Simulation summary

cubic Al [No. 225], migration of a substitutional Sb impurity atom into a neighboring V_Al, migration path of 2.83 Å, initial-to-final site vector (0, 0.5, 0.5) in crystal coordinates by r2SCAN (remark: not checked against measurements) -> migration barrier 0.37 eV
gas-phase dissociation BCl2(OiPr) → BCl(OiPr) + Cl by ωB97M-V//ωB97X-D3(BJ) (remark: not checked against measurements) -> energy required to break the bond at T = 0 K 5.24 eV
beta-N4Si3 [No. 176], point defect H_i, total magnetic moment 1 μB for q = 0 and 0 μB for q = -1, metastable configuration at q = -1 by r2SCAN (remark: one charge is never the lowest (negative U); one vibration describes it poorly; from an extrapolated curve; such barriers missed their lab check, and real ones can be far lower) -> height of the crossing point above the initial-state minimum in the configuration coordinate diagram, hole capture at q = -1 0.06 eV
O3 adsorbed on hydroxylated wurtzite ZnO(10-10), with 3.0 terminal OH, 3.0 bridging OH and 3.0 H2O per nm², coverage 0.75 per nm², intact by r2SCAN+rVV10 (remark: the gap nearly closes, so it's sensitive to the cell and method) -> Bader net charge on the adsorbed molecule or its fragments -0.16 e, adsorption-induced vacuum level shift 0.00 eV
H-segregated Ru(0001)/α-quartz SiO2(0001) coincidence interface, O-terminated, 1 solute per 0.82 nm², 13:4 surface unit cell match, twist angle 13.9°, SiO2 strain -0.9% and -0.9% by RPBE (remark: not checked against measurements; an idealized interface, with no sites tried inside the SiO2) -> segregation energy at the most stable site, relative to an interstitial site in bulk Ru (negative = favorable segregation) -0.60 eV
alpha-quartz O2Si, F_O–Mg_Si complex, charge 0, spin 1/2, about C1 symmetry, nucleus: F with 1 Si at 1.63 Å and 1 Mg at 1.95 Å, part of the defect, 2.98 Å from the atom with the most spin by HSE06 (remark: HSE06, which gave the structure, may spread the hole too far; in a test radical the isotropic part was over 25% off the all-electron value) -> ¹⁹F isotropic hyperfine interaction A_iso -2.78 MHz, axial component b of the fluorine-19 hyperfine interaction (A∥ = a_iso + 2b) 2.26 MHz
AgMo6Se8 Chevrel phase, at the r2SCAN equilibrium geometry by LAK + Boltzmann transport with a constant mean free path (remark: not checked against measurements) -> transverse orbital magnetoresistance ratio averaged over three axes for field times mean free path of 100 T nm 1.5 %, transverse orbital magnetoresistance ratio averaged over three axes for field times mean free path of 1000 T nm 51 %, orbital Δρ_∥/ρ_0 averaged over three axes at Bℓ = 100 T·nm 0.97 %, orbital Δρ_∥/ρ_0 averaged over three axes at Bℓ = 1000 T·nm 25 %
W adatom on free-standing h-BN monolayer containing a four-atom nanopore (one N and its three nearest neighbours) with one H attached to each of its 6 rim atoms by r2SCAN+rVV10 (remark: not checked against measurements; assumes that the spin changes freely) -> through-plane migration barrier across the sheet from the landing site 1.23 eV
a-Ga-Zn-O (cation ratio Ga:Zn = 1:5), hydroxyl's O at interstitial H (charge -1; with two electrons trapped on metals) by LAK ΔSCF on r2SCAN geometries (remark: a learned potential made the glass; some sites may ionize in a larger cell; most sites include a lasting rearrangement of the glass; most sites are probably less stable than at charge +1) -> 1σ of the O 1s CLS (N = 8 sites) 0.53 eV
breakdown of CCHCHCC already adsorbed on Al/Co-terminated CoAl(110) into CHCHCC* and adsorbed C by harmonic transition-state theory on rev-vdW-DF2 (remark: this method missed its lab check on barriers) -> log10 k_fwd (s⁻¹) at 200 °C -4.9, log10 k_fwd (s⁻¹) at 300 °C -1.9, log10 k_fwd (s⁻¹) at 400 °C 0.1, log10 of the reverse rate coefficient in s⁻¹ per surface site at 300 °C, for unit coverages of the reacting species 4.2
the aqueous oxidation of the Si-Ge bond of Si(OSiH3)(GeH3)2-GeH3 (a cluster model of SiGe under its native oxide) by H2O2, 3 further explicit waters, etchant at 1 mol/L, multistep oxidation by ωB97M-V/SMD//B3LYP-D4 (remark: this method missed its lab check; ωB97M-V's barriers for Ge and SiGe are far above those from measured etch rates) -> gas-phase electronic contribution to the activation free energy at 25 °C 21.3 kJ/mol, solvation contribution to the Gibbs free energy of activation (implicit solvent, 25 °C) 24.5 kJ/mol, zero-point vibrational energy (ZPVE) contribution to the Gibbs energy of activation at 25 °C -0.9 kJ/mol, thermal enthalpy component of the free energy barrier at 25 °C -3.9 kJ/mol, entropic barrier −TΔS‡ at 25 °C 62.6 kJ/mol
the aqueous cleavage of the Ge-H bond of GeH(GeH3)2-H (a cluster model of germanium) by water (helped by ethylenediamine), 3 further explicit waters, etchant at 1 mol/L, associative path by r2SCAN-D4/SMD//B3LYP-D4 (remark: this method missed its lab check; the change with temperature is unreliable; rough, as its top isn't a saddle; ωB97M-V's barriers for Ge and SiGe are far above those from measured etch rates) -> log10(k_Eyring/s⁻¹) per bond at 80 °C with 1 mol/L etchant -10.0